Simulation summary

| Formula | Space group | System | Method | ΔH_f [eV atom⁻¹] |
|---|---|---|---|---|
| MoHg6P13Te | P-3 | - | r2SCAN+rVV10 | 0.14 |
| CuVO3 | P-1 | - | r2SCAN+U | -1.77 |
| SnTi2O6 | Fddd | - | HSE06 | -2.65 |
| V2KO5 | C2/m | - | r²SCAN | -2.57 |
| BiFe(BO3)2 | R-3 | - | r2SCAN+U | -2.13 |
| HgSr2O3 | R-3m | - | r2SCAN+rVV10 | -2.26 |
| KC4 | Pmma | - | r2SCAN+rVV10 | 0.03 |
| PtBa2H4 | Pmmn | - | r2SCAN+rVV10 | -0.65 |
| Ga2ZnSiP4 | I-42m | - | HSE06 | -0.45 |
| V2Mg4O9 | P-3c1 | - | r²SCAN | -2.79 |
| WLi3NaO5 | P-1 | - | r²SCAN | -2.32 |
| Pt2Hg2O7 | Fd-3m | - | SCAN | -0.56 |
| SnAlInMgSb4 | I-4 | no spin | r2SCAN+rVV10 | -0.20 |
| ErP5O14 | Pnma | - | r²SCAN | -2.54 |
| BaLa2NiO5 | P4/nmm | - | r2SCAN+U | -2.96 |
| Ga8Pd3Tm3 | Immm | - | r²SCAN | -0.76 |
| Nb2CuNaS4 | P3m1 | - | r²SCAN | -1.15 |
| ReMo2Ba2CsO12 | C2/c | - | r²SCAN | -2.51 |
| Ta2IrAlO8 | P2 | - | HSE06 | -2.46 |
| TaBa2TlO6 | Fm-3m | - | r²SCAN | -2.68 |
| Cd4Te3S | I-42m | - | r2SCAN+rVV10 | -0.57 |
| GdNi3 | P3m1 | - | r²SCAN | -0.29 |
| Hg2Ta3C2 | P-3m1 | - | r²SCAN | -0.39 |
| AlRh3Fe2 | P-3m1 | - | r²SCAN | -0.55 |